Compound, Space group, System, Method, Remark, Result
magnesium tin nitride, "R3m, no. 160", lattice parameters set to MgGeN₂ values, DFT (PBEsol), without LO-TO splitting, highest phonon wavenumber at q = 0 (without LO–TO splitting) 767 1/cm
Ba₃GaPO₇, "P6₃mc, no. 186", -, r2SCAN meta-GGA, -, electron band mass 0.53 m₀
tungsten zirconium ruthenium nitride (WZrRuN₃), "P6̄, no. 174", lattice parameters set to TaZrRuN₃ values, r2SCAN meta-GGA, -, calculated band gap 0.0 eV
Rb2PdAgF6, I4/mmm, -1% uniaxial strain along [001], PET-MAD-S 1.6 (machine-learned potential), -, V/N 16 Å³/atom
ordered Ge₀.₁₂₅Si₀.₈₇₅C, "P3m1, no. 156", -, PET-OMAD-S (machine-learned potential), -, formation enthalpy -0.2 eV atom⁻¹
Hf₃CN₂, "P3̄m1, no. 164", under biaxial strain of -1.6% in the (0001) plane, DFT (PBE), -, V/N 12 Å³/atom
vanadium hafnium tantalum sulfide (VHfTaS₆), "P3m1, no. 156", uniaxial [11̄00] strain of -1%, PBE+D3(BJ), -, mean density of states in a window of roughly ±0.2 eV centred on E_F 0.344 states/eV per atom; spin polarization near E_F 33.23 %; maximum local spin moment 1.079 Bohr magnetons; strain energy per atom 0.871 meV atom⁻¹; uniaxial normal stress (compression negative) -1.428 GPa
zirconium molybdenum nitride (Zr₂MoN₃), "P3̄m1, no. 164", -, PET-MAD-S 1.6 (machine-learned potential), -, V/N 11 Å³/atom